NbNi4Ga (space group C2/m), +1% biaxial strain in the (010) plane
functional: PBEsol
remark: without LO-TO splitting
highest Γ-point phonon frequency: 299 cm^-1

SrHOCl (space group P63mc)
functional: r2SCAN
remark: without LO-TO splitting
highest Γ-point phonon frequency: 3772 cm^-1